Simulation summary

formula; system; functional; remark; result
single W adatom on Pt-substituted Cu(111) (Pt in 1/4 of the top layer); -; RPBE; "the same calculation in r2SCAN+rVV10 missed its lab check on metal adatoms; the adatom is metastable, as it's lower once it enters or rearranges the surface; the added element's arrangement is assumed"; adsorption energy from the free atom (negative if bound) -2.971 eV
near-interface O vacancy holding 2 F atoms at Al2O3 on (0001)-oriented 4H-SiC; 0.8 Å into the amorphous Al2O3 from interface 1, the Si face, (0001), of 4H-SiC against Al2O3; r²SCAN; "one site in one model; a lower structure may be missing; includes a wider rearrangement of the stack; not checked against measurements"; binding energy (positive if bound) relative to 2 free F atoms (Fermi level at the VBM of 4H-SiC) 9.95 eV